{"compound": "Fe13Ge3", "space_group": "Pm-3m, No. 221", "system": "Ru_Ge center, 1 of 6 replaced", "method": "PBEsol+DMFT", "highest long-lived on-site d-electron moment in the paramagnetic (PM) phase [μB]": 2.338, "largest instantaneous d-shell moment m_inst [μB]": 2.609}
{"compound": "Ba3CaAu2O4Cl2", "space_group": "Pm, No. 6", "method": "PBEsol", "shear sound speed (polycrystalline) [km s⁻¹]": 1.603, "Debye temperature from elastic constants [K]": 187.8}
{"compound": "HfO2", "space_group": "Pca21, No. 29", "method": "r2SCAN+D3(BJ)-ATM", "computed widest band gap in the vicinity of the Fermi level [eV]": 4.955, "computed HOMO-LUMO gap [eV]": 4.955, "experimental value": "HfO2 (monoclinic, P21/c): band gap 5.7 eV"}
{"compound": "Zn2TiO4", "space_group": "Imma", "method": "HSE06", "computed widest band gap in the vicinity of the Fermi level [eV]": 3.130, "computed HOMO-LUMO gap [eV]": 3.130, "experimental value": "Zn2TiO4 (cubic inverse spinel, Fd-3m): optical gap 3.44 eV (direct Tauc plot, phase assigned within multiphase powder, diffuse reflectance Tauc plot)"}
{"compound": "Mn5FeCo6(010)", "space_group": "Cmmm, No. 65", "system": "film 17.9 angstroms in thickness", "method": "r²SCAN", "magnetization M [μ_B/atom]": 2.3}
{"compound": "Mg2Cd2SeTe3", "space_group": "R3m, No. 160", "system": "Vac_Te⁰ center (site 3 of 3), relative to the pure elements, supercell of 32 atoms", "method": "HSE06", "ΔE_f [eV]": 3.0}
{"compound": "Ag5In", "space_group": "R3m, No. 160", "method": "PBEsol", "remark": "doubtful", "density of electronic states g(E) within roughly 0.4 eV on either side of the Fermi level [states/eV per atom]": 0.245}
{"compound": "Sc4ZnC2Bi", "space_group": "P-6m2, No. 187", "method": "HSE06", "density of electronic states g(E) within roughly 0.4 eV on either side of the Fermi level [states/eV per atom]": 0.399}
{"compound": "WMo2Ru3", "space_group": "P-6m2, No. 187", "method": "PBEsol", "softest optical mode frequency at q = 0 (negative if unstable) [cm^-1]": 66.82}
{"compound": "Mn2Ga2Sn", "space_group": "P-3m1", "system": "(10-10) surface, 3.8 Å film", "method": "r²SCAN", "E_surf [J m⁻²]": 1.0}
{"compound": "AgInSe2", "space_group": "Pna21, No. 33", "method": "HSE12s", "computed E_g [eV]": 1.2, "experimental value": "AgInSe2 (chalcopyrite, I-42d): band gap 1.2 eV (direct)"}
{"compound": "SrS2O6", "system": "Cl_S center in a sheet, 25% Cl doping", "method": "WC", "computed HOMO-LUMO gap [eV]": 0.942}
{"compound": "Co2FeSi", "space_group": "Fm-3m, No. 225", "system": "In_Fe center, 1 of 8 replaced", "method": "r²SCAN", "remark": "doubtful", "spin polarization near the Fermi level [%]": 32.16}
{"compound": "HgBiAs", "space_group": "P3m1", "method": "rVV10", "density of electronic states g(E) within roughly 0.4 eV on either side of the Fermi level [states/eV per atom]": 0.262}
{"compound": "W2SeTe3", "space_group": "Cm", "system": "sheet, 4 layers", "method": "rVV10", "remark": "doubtful", "electron affinity [eV]": 3.7}
{"compound": "Ga-III", "space_group": "I4/mmm", "system": "(110) surface, 10.0 Å film", "method": "r²SCAN", "E_surf [J m⁻²]": 0.6, "experimental value": "Ga (Cmce): mean surface energy 0.767 J/m² (283 to 293 K)"}